BeGaSiBN4 in I-4 was studied in DFT (r2SCAN), where its E_f equals -1.07 eV/atom.
B3AsP2 in Cmc21 was studied in HSE06+D3, where its E_f equals -0.39 eV/atom.
Ni16MoSi7O32 in P-43m was studied in r²SCAN+U, where its E_f equals -1.98 eV/atom.
Lu2Co2O7 in Fd-3m was studied in DFT (r2SCAN), where its E_f equals -2.37 eV/atom.
Within DFT (r2SCAN), YNiSn3 in I4/mmm is found to have an E_f of -0.44 eV/atom.
AcNiRu in Imma was studied in DFT (r2SCAN), where its E_f equals -0.05 eV/atom.
Ca14YRuO4(O2)14 in I-4m2 was studied in DFT (r2SCAN), where its E_f equals -2.03 eV/atom.
Within DFT (r2SCAN), K2Nb2MoO6 in Amm2 is found to have an E_f of -2.43 eV/atom.
Sr12Pd12Ag12Zn8Ga in Pm-3m was studied in DFT (r2SCAN), where its E_f equals -0.43 eV/atom.
Within DFT (r2SCAN), Co2HfGe in Cmcm is found to have an E_f of -0.43 eV/atom.
Within DFT (r2SCAN), GaAlSb2 in I-42d is found to have an E_f of -0.25 eV/atom.
V48Ga15BC15O in P1 was studied in DFT (r2SCAN), where its E_f equals -0.52 eV/atom.
ReCo in P-6m2 was studied in DFT (r2SCAN), where its E_f equals 0.18 eV/atom.
Na3Al3Sb4 in I-43d was studied in r²SCAN+rVV10, where its E_f equals -0.25 eV/atom.
BiZrTe2 in P2_1/m was studied in r²SCAN+rVV10, where its E_f equals -0.68 eV/atom.
Within r²SCAN+rVV10, Cs2Ru8Ir4Al7Ge3Si2 in I4/mmm is found to have an E_f of -0.62 eV/atom.
Within DFT (r2SCAN), SrSnF6 in R-3 is found to have an E_f of -3.32 eV/atom.
Hf5CN4 in R-3m was studied in DFT (r2SCAN), where its E_f equals -1.75 eV/atom.
Within DFT (r2SCAN), Ti16Ni48C in P3m1 (spin polarisation off) is found to have an E_f of -0.43 eV/atom.
SrLaPt6P2 in P4/nmm was studied in DFT (r2SCAN), where its E_f equals -1.04 eV/atom.
Within r²SCAN+rVV10, HgAl2F6 in Fd-3m is found to have an E_f of -3.39 eV/atom.
Within hybrid DFT (HSE06), Ti3O5(OH)2 (trititanic acid) in Cm is found to have an E_f of -2.63 eV/atom.
Within DFT (r2SCAN), CaY3Si8CN13 in P3 is found to have an E_f of -1.41 eV/atom.
Within r²SCANh, Ba16LaBi8In7O48 in Fm-3m is found to have an E_f of -2.18 eV/atom.